Calculated properties

compound & symmetry & case & functional & remark & result \\
\hline
CoAg$_{6}$ & R$\bar{3}$m & - & vdW-DF2 & - & density of states within about 0.2 eV of the Fermi level 0.481 states/eV per atom; spin polarisation near the Fermi level -43.79 %; largest spin moment on one atom 1.666 μB \\
Pd$_{2}$Al & I4/mcm & - & mBEEF & - & density of states within about 0.2 eV of the Fermi level 0.341 states/eV per atom \\
MoAs$_{2}$ & Cmc2$_{1}$ & at 6 GPa & SCAN & - & density of states within about 0.2 eV of the Fermi level 0.153 states/eV per atom \\
MnCoTiSi$_{2}$ & I$\bar{4}$m2 & - & DFT (LDA) & - & density of states within about 0.2 eV of the Fermi level 1.031 states/eV per atom; spin polarisation near the Fermi level -46.46 %; shear modulus (Hill average) 62.74 GPa; Young's modulus (Hill average) 170.0 GPa; elastic constant C11 246.1 GPa; elastic constant C12 161.3 GPa \\
NiAgCuAl & Pmmm & - & PBEsol+SOC & - & density of states within about 0.2 eV of the Fermi level 0.435 states/eV per atom \\
Mn$_{2}$FePdNi$_{2}$ & P3m1 & - & SCAN & - & density of states within about 0.2 eV of the Fermi level 0.639 states/eV per atom; spin polarisation near the Fermi level -56.81 %; largest spin moment on one atom 3.785 μB \\
SnGeP2 & I-42d & - & optB88-vdW & - & density of states within about 0.2 eV of the Fermi level 0.151 states/eV per atom \\
Hf$_{2}$Fe$_{7}$ & C2/m & - & DFT-PBEsol & - & density of states within about 0.2 eV of the Fermi level 0.992 states/eV per atom; spin polarisation near the Fermi level -21.86 %; largest spin moment on one atom 2.113 μB \\
ZrVMoN$_{3}$ & I4mm & - & SCAN & doubtful: a missing or small moment may come from starting with too little spin, or none & density of states within about 0.2 eV of the Fermi level 0.416 states/eV per atom \\
RuAl$_{4}$Ni$_{5}$ & P3m1 & on the lattice of RuCo4Ni5 & DFT-PBEsol & - & density of states within about 0.2 eV of the Fermi level 0.987 states/eV per atom; spin polarisation near the Fermi level -40.85 %; largest spin moment on one atom 0.596 μB \\
Ti$_{3}$SSe$_{3}$Te$_{2}$ & P3m1 & - & TM & - & density of states within about 0.2 eV of the Fermi level 0.371 states/eV per atom \\
VNi$_{5}$ & C2/m & - & r2SCAN+rVV10 & - & density of states within about 0.2 eV of the Fermi level 1.000 states/eV per atom \\